Simulation summary

## ZrNbCSn [P-3m1]
PET-MAD-S 1.6 (machine-learned potential) results
elastic constant C44: 85.79 GPa
Poisson's ratio (Hill average): 0.238
longitudinal speed of sound in a polycrystal: 5.297 km/s
transverse speed of sound in a polycrystal: 3.104 km/s
elastic Debye temperature: 398.0 K

## Sn2GePb2 [R-3m]
PET-MAD-S 1.6 (machine-learned potential) results
elastic constant C44: 17.07 GPa
Poisson's ratio (Hill average): 0.307
longitudinal speed of sound in a polycrystal: 3.073 km/s
transverse speed of sound in a polycrystal: 1.621 km/s
elastic Debye temperature: 164.8 K

## AuSbF6 [R-3]
SevenNet-l3i5 (machine-learned potential) results
elastic constant C44: 4.32 GPa
Poisson's ratio (Hill average): 0.336
longitudinal speed of sound in a polycrystal: 1.576 km/s
transverse speed of sound in a polycrystal: 0.784 km/s
elastic Debye temperature: 101.2 K

## TaMnFeSn [F-43m]
HISS results
elastic constant C44: 175.9 GPa
Poisson's ratio (Hill average): 0.222
longitudinal speed of sound in a polycrystal: 6.187 km/s
transverse speed of sound in a polycrystal: 3.700 km/s
elastic Debye temperature: 507.9 K

## Cs2KRhCl6 [Fm-3m]
PBEsol results
elastic constant C44: 6.10 GPa
Poisson's ratio (Hill average): 0.294
longitudinal speed of sound in a polycrystal: 3.163 km/s
transverse speed of sound in a polycrystal: 1.707 km/s
elastic Debye temperature: 184.5 K

## Y6NbS12 [R-3]
MACE-MPA-0 (machine-learned potential) results
elastic constant C44: 17.55 GPa
Poisson's ratio (Hill average): 0.374
longitudinal speed of sound in a polycrystal: 4.605 km/s
transverse speed of sound in a polycrystal: 2.062 km/s
elastic Debye temperature: 241.6 K

## Ru3IrNi2 [P3m1]
r2SCAN results
elastic constant C44: 105.8 GPa
Poisson's ratio (Hill average): 0.307
longitudinal speed of sound in a polycrystal: 5.970 km/s
transverse speed of sound in a polycrystal: 3.153 km/s
elastic Debye temperature: 448.7 K

## Ti4WRu3 [P4/mmm]
MACE-MPA-0 (machine-learned potential) results
elastic constant C44: 79.23 GPa
Poisson's ratio (Hill average): 0.304
longitudinal speed of sound in a polycrystal: 5.950 km/s
transverse speed of sound in a polycrystal: 3.157 km/s
elastic Debye temperature: 426.6 K

## Ge$_{2}$Sn$_{3}$S$_{4}$Se$_{6}$ [P3m1, no. 156]
PET-OMat-S+D3(BJ) (machine-learned potential) results
elastic constant C44: 7.49 GPa
Poisson's ratio (Hill average): 0.303

## In4AlP5 [I-4m2]
GFN1-xTB (tight binding) results
elastic constant C44: 33.66 GPa
Poisson's ratio (Hill average): 0.332
Vickers hardness (empirical estimate): 3.950 GPa
longitudinal speed of sound in a polycrystal: 4.983 km/s
transverse speed of sound in a polycrystal: 2.497 km/s
elastic Debye temperature: 283.8 K

## CdZn$_{2}$STe$_{2}$ [I$\bar{4}$m2, no. 119]
Stillinger-Weber (force field) results
elastic constant C44: 31.22 GPa
Poisson's ratio (Hill average): 0.327
longitudinal speed of sound in a polycrystal: 4.191 km/s
transverse speed of sound in a polycrystal: 2.124 km/s
elastic Debye temperature: 236.4 K

## Li2InAlSe4 [I-4]
PET-OMat-S (machine-learned potential) results
elastic constant C44: 23.86 GPa
highest zone-centre vibration of the computed cell: 350.2 cm⁻¹
Poisson's ratio (Hill average): 0.288
longitudinal speed of sound in a polycrystal: 3.807 km/s
transverse speed of sound in a polycrystal: 2.076 km/s
elastic Debye temperature: 234.7 K

## rubidium zinc chloride [I4/mmm, no. 139]
PET-MAD-S 1.6 (machine-learned potential) results
elastic constant C44: 8.09 GPa
Poisson's ratio (Hill average): 0.289
longitudinal speed of sound in a polycrystal: 3.491 km/s
transverse speed of sound in a polycrystal: 1.902 km/s
elastic Debye temperature: 207.3 K

## intermetallic VNb$_{2}$Rh$_{3}$ [P4/mmm, no. 123]
SevenNet-l3i5 (machine-learned potential) results
elastic constant C44: 75.24 GPa
Poisson's ratio (Hill average): 0.390
longitudinal speed of sound in a polycrystal: 5.518 km/s
transverse speed of sound in a polycrystal: 2.339 km/s
elastic Debye temperature: 317.5 K

## cadmium tungsten nitride (Cd$_{3}$WN$_{4}$) [I$\bar{4}$2m, no. 121]
PET-OMAD-S (machine-learned potential) results
elastic constant C44: 47.35 GPa
Poisson's ratio (Hill average): 0.360
longitudinal speed of sound in a polycrystal: 4.731 km/s
transverse speed of sound in a polycrystal: 2.214 km/s
elastic Debye temperature: 300.7 K

## BeZn4S5 [I-4m2]
PET-OMAD-S+D3(BJ) (machine-learned potential) results
elastic constant C44: 52.59 GPa
Poisson's ratio (Hill average): 0.303
longitudinal speed of sound in a polycrystal: 5.796 km/s
transverse speed of sound in a polycrystal: 3.079 km/s
elastic Debye temperature: 393.6 K

## Na$_{2}$Cu$_{2}$SeTe [P$\bar{6}$m2, no. 187]
PBEsol results
elastic constant C44: 12.34 GPa
Poisson's ratio (Hill average): 0.278
longitudinal speed of sound in a polycrystal: 3.689 km/s
transverse speed of sound in a polycrystal: 2.045 km/s
elastic Debye temperature: 243.3 K

## cobalt palladium arsenide (CoPdAs) [F$\bar{4}$3m, no. 216]
PBEsol results
elastic constant C44: 45.77 GPa
Poisson's ratio (Hill average): 0.452

## AsAt$_{3}$ [R$\bar{3}$, no. 148]
PET-MAD-S 1.6+D3(BJ) (machine-learned potential) results
elastic constant C44: 6.23 GPa
Poisson's ratio (Hill average): 0.229

## scandium zirconium vanadium antimonide (ScZrV$_{2}$Sb$_{2}$) [I4mm, no. 107]
PET-OMAD-S (machine-learned potential) results
elastic constant C44: 53.41 GPa
Poisson's ratio (Hill average): 0.334
longitudinal speed of sound in a polycrystal: 5.026 km/s
transverse speed of sound in a polycrystal: 2.507 km/s
elastic Debye temperature: 315.4 K

## strontium calcium oxide (SrCa$_{2}$O$_{3}$) [P$\bar{3}$m1, no. 164]
rigid-ion Morse (force field) results
elastic constant C44: 76.61 GPa
Poisson's ratio (Hill average): 0.269
longitudinal speed of sound in a polycrystal: 6.605 km/s
transverse speed of sound in a polycrystal: 3.714 km/s
elastic Debye temperature: 502.9 K

## lithium zinc aluminum sulfide (LiZn$_{2}$AlS$_{4}$) [I$\bar{4}$2m, no. 121]
PET-MAD-S 1.6+D3(BJ) (machine-learned potential) results
elastic constant C44: 42.94 GPa
Poisson's ratio (Hill average): 0.296
longitudinal speed of sound in a polycrystal: 5.709 km/s
transverse speed of sound in a polycrystal: 3.073 km/s
elastic Debye temperature: 381.2 K

## Ba3Zr2PbO9 [P-3m1]
MACE-MPA-0 (machine-learned potential) results
elastic constant C44: 76.03 GPa
Poisson's ratio (Hill average): 0.270
longitudinal speed of sound in a polycrystal: 5.859 km/s
transverse speed of sound in a polycrystal: 3.287 km/s
elastic Debye temperature: 434.6 K

## zinc gallium oxide (Zn$_{2}$Ga$_{2}$O$_{5}$) [R3m, no. 160]
MACE-MPA-0 (machine-learned potential) results
elastic constant C44: 49.07 GPa
Poisson's ratio (Hill average): 0.364
longitudinal speed of sound in a polycrystal: 6.194 km/s
transverse speed of sound in a polycrystal: 2.867 km/s
elastic Debye temperature: 426.9 K

## intermetallic YAuZnAl$_{2}$ [I4mm, no. 107]
PET-MAD-S 1.6 (machine-learned potential) results
elastic constant C44: 45.83 GPa
Poisson's ratio (Hill average): 0.313
longitudinal speed of sound in a polycrystal: 4.511 km/s
transverse speed of sound in a polycrystal: 2.351 km/s
elastic Debye temperature: 293.6 K

## La2PdZnO6 [R-3]
MACE-MPA-0+D3(BJ) (machine-learned potential) results
elastic constant C44: 57.81 GPa
Poisson's ratio (Hill average): 0.352
longitudinal speed of sound in a polycrystal: 5.565 km/s
transverse speed of sound in a polycrystal: 2.660 km/s
elastic Debye temperature: 384.1 K

## Mg3Y2Lu [P4/mmm]
MACE-MPA-0 (machine-learned potential) results
elastic constant C44: 41.33 GPa
Poisson's ratio (Hill average): 0.253

## zinc mercury telluride (Zn$_{4}$HgTe$_{5}$) [R3m, no. 160]
MACE-MPA-0 (machine-learned potential) results
elastic constant C44: 16.23 GPa
Poisson's ratio (Hill average): 0.311
longitudinal speed of sound in a polycrystal: 3.392 km/s
transverse speed of sound in a polycrystal: 1.776 km/s
elastic Debye temperature: 187.9 K

## barium zinc titanium selenide (BaZnTiSe$_{4}$) [P4/nbm, no. 125]
SevenNet-0 (machine-learned potential) results
elastic constant C44: 9.39 GPa
Poisson's ratio (Hill average): 0.298
longitudinal speed of sound in a polycrystal: 2.767 km/s
transverse speed of sound in a polycrystal: 1.483 km/s
elastic Debye temperature: 158.3 K

## intermetallic Ti$_{2}$W [I4/mmm, no. 139]
PET-OMAD-S (machine-learned potential) results
elastic constant C44: 16.91 GPa
Poisson's ratio (Hill average): 0.421
longitudinal speed of sound in a polycrystal: 4.113 km/s
transverse speed of sound in a polycrystal: 1.522 km/s
elastic Debye temperature: 203.9 K

## Ti3V3C5N [P4/mmm]
MACE-MPA-0 (machine-learned potential) results
elastic constant C44: 153.7 GPa
Poisson's ratio (Hill average): 0.238
longitudinal speed of sound in a polycrystal: 10.08 km/s
transverse speed of sound in a polycrystal: 5.906 km/s
elastic Debye temperature: 922.1 K

## intermetallic Ni$_{2}$CuGa [I$\bar{4}$m2, no. 119]
PET-OMat-S (machine-learned potential) results
elastic constant C44: 81.24 GPa
Poisson's ratio (Hill average): 0.354
longitudinal speed of sound in a polycrystal: 5.082 km/s
transverse speed of sound in a polycrystal: 2.418 km/s
elastic Debye temperature: 356.3 K